Simulation summary

Crystal, Space group, System, Functional, Remark, Result, measured
"hydroxylated α-Al2O3(0001), with 15.3 bridging OH per nm²", -, "C atom (in CH3O3S; bonded to 3 H and S) of the adsorbed product of the step OH* + MeSO3H → O3SMe* + H2O, coverage 0.73 per nm²", r2SCAN ΔSCF on r2SCAN+rVV10 geometries, "its lab check passed, but had no case like this; the product may have lower forms", "C 1s binding energy (referenced to the vacuum level of the adsorbate-free surface, calibrated to one measured line) 289.81 eV", -
the gas-phase dissociation TaHF2 → TaF2 + H, -, -, CCSD(T)//ωB97X-D3(BJ), not checked against measurements; a ground state's spin is unsure, bond dissociation energy at 0 K 3.13 eV, -
gaseous PCl2(OtBu), -, name: (tert-butoxy)dichlorophosphine, ωB97X-D3(BJ), -, net Hirshfeld charge on the P atom 0.27 e; Hirshfeld partial charge on each chlorine atom -0.12 e; Hirshfeld charge of the tert-butoxy group -0.03 e, -
Si2N2O, Cmc2_1, "O_N, charge -1, C1 symmetry, atom: the defect's O, with 2 Si as neighbours", HSE06 at r2SCAN's lattice, -, Einstein frequency along the stiffest axis (all other atoms fixed) 973 1/cm, -
"AlMe3 adsorbed on fluorinated bixbyite In2O3(111), with 10.1 F per nm²", -, "intact molecule, surface coverage 0.56 nm^-2", HSE06-D3//r2SCAN+rVV10, "not checked against measurements; partly dissociated, with a bond stretched by over 18%; one of several forms of this termination; at best metastable, as a reacted form is lower in r2SCAN+rVV10", ΔE_ads relative to ½ Al2(CH3)6(g) -1.69 eV, -
α-AlF3(01-12) at its fivefold-coordinated site, -, "reaction Al(HCOO)2* + F* → Al vacancy + AlF(HCOO)2(g) at a top Al atom (originally bonded to 5 F), periodic surface cell, 1.92 nm² in area", RPBE//r2SCAN+rVV10, not checked against measurements; a state may be metastable, etch product desorption energy 2.94 eV, -
Au, Fm-3m, -, RPBE, -, a-axis lattice constant 4.1981 Å, "a = 4.078 Å (fcc, 298 K)"
amorphous oxide with a metal composition of In:Ga:Zn = 2:1:1, -, "In atom (with a share of the trapped electrons; neighbours O at 2.11, 2.17, 2.20 and 2.21 Å; nearest metal In at 2.86 Å; 3.76 Å from the defect) at an O vacancy holding one H (charge -1; as H on metal; the missing O was bonded to 1 In and 2 Ga; nearest metals Ga at 1.9 Å, In at 2.0 Å, Ga at 2.7 Å, Zn at 3.1 Å and Zn at 3.3 Å)", r2SCAN, "such values missed their lab check, which had only other elements; a learned potential made the glass; it may ionize in a larger cell; metals trap two of the electrons, and in HSE06 such forms are almost never as stable as charge +1; the sign means little, as η is near 1", indium-115 quadrupolar coupling C_Q 249 MHz; EFG asymmetry parameter η 0.85, -
reaction Mo(PhEt)2* + O* → Mo(PhEt)* + cyclo[C(CH2CH3)(O)CHCHCHCHCH]* on Mo(110), -, PhEt: ethylbenzene, harmonic transition-state theory on optB88-vdW//rev-vdW-DF2, "the same calculation in rev-vdW-DF2 missed its lab check on barriers; the path may rise further; only an estimate, as no saddle converged", "log10 of the forward rate constant in s⁻¹ at 200 °C, per site at unit coverages -3.8; log10 of the forward rate constant in s⁻¹ at 300 °C, per site at unit coverages -1.0; log10 of the forward rate constant in s⁻¹ at 400 °C, per site at unit coverages 0.9; log10 kb (s⁻¹ per site, unit coverages) at 300 °C -12.7", -
the gas-phase dissociative electron attachment e⁻ + RuH2F → RuHF⁻ + H, -, -, B2GP-PLYP-D3(BJ)//ωB97X-D3(BJ), "not checked against measurements; a species has a lower, rearranged form", 0 K thermochemical threshold energy 0.33 eV, -
the gas-phase dissociative ionization e⁻ + CoCl(OH) → Co(OH) + Cl⁺ + 2 e⁻, -, -, CCSD(T)//ωB97X-D3(BJ), not checked against measurements, 0 K thermochemical threshold energy 17.48 eV, -
TiN(100) (clean surface), -, "reaction MoOF4 → MoOF3* + F*, 1.16 nm² of surface per supercell", optB88-vdW//r2SCAN+rVV10, r2SCAN+rVV10 missed its lab check on barriers, activation barrier relative to the adsorbed state 0.93 eV; saddle-point energy relative to the isolated reactants -3.55 eV, -
Ga–As bond cleavage in Ga(OH)2(H2O)-AsH2 (a cluster model of GaAs) by H3PO4 in aqueous solution, -, "3 added explicit waters, c(etchant) = 1 mol/L, via initial addition of the new group to the metal", r2SCAN-D4/SMD//B3LYP-D4, this method missed its lab check; includes the metal's uptake of water; the metal may hold too few waters, "complexation free energy at 25 °C (reactant complex minus separated reactants) -29.6 kJ mol⁻¹; Gibbs free energy of the first transition state (Ga-O bond formation) relative to the separated reactants at 25 °C -1.4 kJ mol⁻¹; G(first intermediate) − G(separated reactants) at 25 °C (intermediate with the bond intact and a new non-water group on the metal) -45.8 kJ mol⁻¹; ΔG(separated reactants → TS2) at 25 °C with 2 H transfers in TS2 13.0 kJ mol⁻¹; G_rel of intermediate 2 after coordination of a new non-water ligand to the metal and before bond cleavage (25 °C, reference: separated reactants) -7.1 kJ mol⁻¹; ΔG(separated reactants → product complex) at 25 °C -24.0 kJ mol⁻¹", -
"yttrium-doped Hf0.5Zr0.5O2 in the polar Pca2_1 phase, Y on 6.25% of cation sites with compensating V_O on 1.56% of O sites", -, "+1% biaxially strained (001) film, disorder represented by a single Hf15Zr15Y2O63 SQS, concerted polarization flip along the tetragonal pathway", r2SCAN+rVV10, "the tetragonal structure is no minimum here, so the path may pass by others", mean anion shift relative to the cation sublattice 0.516 Å; Z* of an anion averaged over its travel -1.92 e, -
reaction RuCp2(g) → Ru(s) + 15/2 C(s) + 5/2 CH4(g), -, -, optB88-vdW//rev-vdW-DF2, "this method missed its lab check, putting depositions too far uphill", reaction energy (electronic) -4.75 eV; Gibbs free energy change at 200 °C for gaseous reactants and products each at 1 bar -5.61 eV; Gibbs free energy change at 300 °C for gaseous reactants and products each at 1 bar -5.77 eV; Gibbs free energy change at 400 °C for gaseous reactants and products each at 1 bar -5.93 eV, -
gas-phase reaction ZnCl(NHtBu) → ZnCl + NHtBu, -, -, a collision-limit estimate on PBE0-D3(BJ), not checked against measurements, log10 of the upper limit to the high-pressure-limit rate constant (s⁻¹) at 200 °C -14.9; log10 of the upper limit to the high-pressure-limit rate constant (s⁻¹) at 300 °C -9.0; log10 of the upper limit to the high-pressure-limit rate constant (s⁻¹) at 400 °C -4.9, -
gas-phase fragmentation of the CoCl2(AsH3)⁻ anion to CoCl2⁻ and neutral AsH3, -, -, ωB97M-V//ωB97X-D3(BJ), not checked against measurements, reaction energy for dissociation at 0 K 0.06 eV, -
non-crystalline Si3N4 with 4.3 surface NH2 and 4.3 surface NH per square nanometer, -, "MoCl5 adsorbed on a full inhibitor layer of butylamine (bound by BuNH2 → C4H11N*; 1.7 per nm²), 1.16 nm² of surface per supercell", transition-state theory on r2SCAN+rVV10, not checked against measurements; one patch of a glass that a learned potential made; the slab has a lower form; with estimated vibrations, Arrhenius E_des for intact molecular desorption at 400 °C 2.41 eV; base-10 logarithm of the Arrhenius A factor for non-dissociative desorption in s⁻¹ at 400 °C 19.1; log10 of the rate coefficient for molecular desorption in s⁻¹ at 250 °C -4.2; log10 of the rate coefficient for molecular desorption in s⁻¹ at 400 °C 1.0; log10 of the rate coefficient for molecular desorption in s⁻¹ at 550 °C 4.3, -
"one Al atom on free-standing pristine monolayer 1H-MoS2, at 6% biaxial tension", -, at the energy maximum along the penetration reaction coordinate, r2SCAN+rVV10, -, energy required to deform the sheet 4.45 eV, -
the gas-phase dissociative electron attachment e⁻ + CH2ClBr → CH2Br + Cl⁻, -, -, B2GP-PLYP-D3(BJ)//ωB97X-D3(BJ), not checked against measurements, 0 K thermochemical threshold energy -0.22 eV, -
"the aqueous conversion of [Ti(C6H4O2)2(H2O)2] (distorted octahedral, singlet, ligand bound by 4 phenolic O) to [Ti(C6H4O2)(C6H5O2)(OH)(H2O)] (octahedral, singlet, ligand bound by 3 phenolic O and 1 phenolic OH, protonated at coordinated phenolic O)", -, "balanced by liquid water; ligand, in any protonation state: catecholate", ωB97M-V/SMD//B3LYP-D4 with no outer waters, not checked against measurements, ΔG° at 25 °C -3.9 kJ mol⁻¹, -
bare tungsten(110), -, "reaction HfCp2Cl2 → C10H9Cl2Hf* + H* (by C-H scission; HfCp2Cl2 = dichlorobis(cyclopentadienyl)hafnium) at a full inhibitor layer of acetylacetone (enol) (bound by Hacac → C5H7O2* + ½ H2; 2.7 per nm²), 1.48 nm² of surface per supercell", r2SCAN+rVV10, -, "dTS(C–H), reacting atoms 1.47 Å; dTS(H–W), reacting atoms 2.34 Å; dTS(C–W), reacting atoms 2.32 Å", -
amorphous indium gallium oxide with an atomic In:Ga ratio of 3:1, -, "O atom (neighbours In at 2.13 Å (which has 6 O), In at 2.16 Å (6 O), In at 2.16 Å (6 O), In at 2.18 Å (6 O)), melt-quench model no. 1, without defects", HSE06 ΔSCF on r2SCAN geometries, not checked against measurements; a learned potential made the glass, O 1s binding energy relative to the average for oxygen in the defect-free film 0.27 eV, -
amorphous oxide with a metal composition of In:Ga:Zn = 2:1:2, -, "O atom (of a hydroxyl; neighbours Ga at 2.00 Å (which has 5 O), In at 2.22 Å (6 O), In at 2.26 Å (5 O); H at 0.983 Å; 0.98 Å from the defect) at interstitial H (charge -1; as a hydroxyl; nearest metals Ga at 2.3 Å, In at 2.4 Å, Zn at 2.7 Å, In at 2.7 Å and Zn at 2.8 Å)", r2SCAN ΔSCF, "a learned potential made the glass; it may ionize in a larger cell; metals trap two of the electrons, and in HSE06 such forms are almost never as stable as charge +1; without the cell's charged background, about 0.2 eV higher per unit of positive charge", O 1s binding energy relative to the average for oxygen in the defect-free film 1.73 eV, -